Compound & System & Functional & Remark & Result \\
\hline
clean Ru(0001) & C atom (in C14H18Ru; bonded to 2 H and 2 C; one of 2 alike) of reacted Ru(EtCp)2 (rearranged), adsorbate coverage of 0.99 per nm² & r²SCAN on r²SCAN+rVV10 geometries & other products may be lower; the hole is probably overscreened in this small cell; a charge-transfer final state, so the main line may lie higher & Q_Bader of C (final state, incl. core-hole charge) -1.09 e; ΔN_Bader of the adsorbate (core-hole state minus ground state, overestimates charge transfer) 0.78 \\
unpassivated silicon (100) in the p(2×2) tilted-dimer structure & C atom (in C5H5; bonded to H and 2 C, and to Si of the surface; one of 2 alike) of the adsorbed product of the step MgCp2 → Mg(C5H5)* + C5H5*, adsorbate coverage of 0.85 per nm² & r²SCAN on r²SCAN+rVV10 geometries & the product may have lower forms; less sure, as electrons probably drifted into a level that the hole pulls down & Q_Bader of C (final state, incl. core-hole charge) -1.36 e; ΔN_Bader of the adsorbate (core-hole state minus ground state, overestimates charge transfer) 0.43 \\
α-cristobalite SiO₂ (101) with silanol number αOH = 4.9 nm⁻² (single silanols) & C atom (in a molecule with no bond to the surface; bonded to 3 H and N; one of 4 alike) of intact adsorbed W(NtBu)2(NMe2)2, adsorbate coverage of 0.61 per nm² & r²SCAN on r²SCAN+rVV10 geometries & - & initial-state Bader charge of C (no core hole) 0.38 e; Q_Bader of C (final state, incl. core-hole charge) -0.75 e; ΔN_Bader of the adsorbate (core-hole state minus ground state, overestimates charge transfer) 0.05; CLS_max − CLS_min for C 1s over like atoms (initial state) 0.39 eV \\
OH-terminated m-HfO₂(001) (7.6 bridging OH nm⁻²) & C atom (in C5HF6O2; bonded to 3 F and C; one of 2 alike) of reacted hexafluoroacetylacetone (enol) (split into C5HF6O2 (on Hf) and H (on O)), adsorbate coverage of 0.95 per nm² & r²SCAN on r²SCAN+rVV10 geometries & other products may be lower & initial-state Bader charge of C (no core hole) 1.85 e; Q_Bader of C (final state, incl. core-hole charge) 0.90 e; ΔN_Bader of the adsorbate (core-hole state minus ground state, overestimates charge transfer) 0.10; CLS_max − CLS_min for C 1s over like atoms (initial state) 0.22 eV \\